| formula | space group | system | method | remark | result | measured |
|---|---|---|---|---|---|---|
| PdZn | - | (101) film, about 9 Å thick, with Mg for the outermost Zn | DFT (LDA) | - | density of states within about 0.2 eV of the Fermi level 0.309 states/eV per atom | - |
| YAl3N4 (100) surface | #12 | 14.8 Å thick | DFT-PBEsol | - | electron affinity 2.58 eV | - |
| ordered Ta0.5Nb0.5C (11-20) surface | #166 | 4.7 Å thick | DFT-PBEsol | - | density of states within about 0.2 eV of the Fermi level 0.592 states/eV per atom | - |
| cubic stannous telluride | - | - | DFT-PBE | - | bulk modulus 41 GPa | bulk modulus = 44.7 GPa (cubic, single crystal, 150 K, from single-crystal elastic constants) |
| Ta2NbC3 | #139 | neutral C vacancy (next to 1 Nb and 5 Ta), supercell of 30 atoms | DFT-PBEsol | - | mean outward shift of the defect site's first shell of neighbours 0.072 Å; largest shift of a host atom 0.086 Å | - |
| ZrPI | P3m1 | - | PBE+D3(BJ) | - | lattice constant a 3.825 Å; lattice constant c 6.229 Å; density 5.241 g/cm³; mean distance to the nearest neighbour 2.693 Å; mean distance from Zr to its 3 nearest neighbours 2.531 Å | - |
| GeC | R-3m | (11-20) surface, 9.8 Å film | DFT (LDA) | - | work function 4.78 eV | - |
| InGa5P6 | #8 | neutral Ga vacancy (site 3 of 3), 36-atom host supercell, chemical potentials taken from the elemental phases | PET-OMat-S (machine-learned potential) | - | formation energy 4.17 eV | - |
| ZrTi2C3 | #164 | neutral Zr vacancy, 24-atom host supercell, chemical potentials taken from the elemental phases | DFT-PBEsol | doubtful: it includes the strain energy of another functional's geometry | formation energy 9.15 eV | - |
| TiTaNbC3 | #107 | neutral C vacancy (next to 1 Nb, 1 Ta and 4 Ti), supercell of 30 atoms | DFT-r2SCAN | - | mean outward shift of the defect site's first shell of neighbours 0.126 Å; largest shift of a host atom 0.161 Å | - |
| AgCu6 | #12 | - | PET-OMAD-S (machine-learned potential) | - | volume 12.1 Å³/atom | - |
| GdVO4 | I41/amd | (110) surface, 5.1 Å film | LAK | - | electron affinity 4.32 eV | - |